Simulation summary

Formula; Case; Method; Remark; Lower limit of log10 of the uptake-rate ratio Mo(110)/InGaZnO4 at 250 °C; log10(uptake rate on Mo(110) / uptake rate on InGaZnO4) at 250 °C, upper limit
bare Mo(110) vs. a-InGaZnO4 (6.9 OH/nm²); "initial uptake of MoO2Cl2 after the inhibitor aniline (100 Pa; a layer with a one-molecule gap in each cell wherever it stays), gas-phase precursor at a pressure of 10 Pa"; transition-state theory on r2SCAN+rVV10 (no better than guessing on published processes); "this method missed its lab check on sticking probabilities; first steps on ideal surfaces, not a film's selectivity; one patch of a glass that a learned potential made; the limits are for a further step that takes 1 s or no time; the slab has a lower form; this approach missed its lab check on selectivity; uptake on Mo(110) may be too high"; 1.8; 10.1